Computed values

m-zirconium(IV) oxide, nitrogen–nitrogen complex (NO–NO), charge -1, spin 1/2, on the O site with 4 Zr at a mean 2.21 Å and the O site with 4 Zr at a mean 2.21 Å, about Ci symmetry, nucleus: Zr with 6 O at 2.07 to 2.27 Å and 1 N at 2.27 Å, 2.27 Å from the atom with the most spin, mean of 2 alike by DD-PBE0 on HSE06 geometries (remark: this charge is never the stable one; the isotropic part is numerically unsure by about 3 MHz; the isotropic part lacks core polarization) => isotropic ⁹¹Zr HFCC -12.6 MHz
HfZrO4 [Pc], Sr on Hf's site next to a vacancy of O, polar orthorhombic phase, Hf and Zr in alternate (001) planes, charge +1, spin 1/2, on the O site with 2 Hf and 1 Zr at a mean 2.11 Å, about C1 symmetry, nucleus: Zr with 7 O at 2.06 to 2.29 Å, 2.09 Å from the atom with the most spin by DD-PBE0 on HSE06 geometries (remark: this charge is never the stable one; the isotropic part is numerically unsure by about 3 MHz; the isotropic part lacks core polarization) => isotropic ⁹¹Zr HFCC 12.1 MHz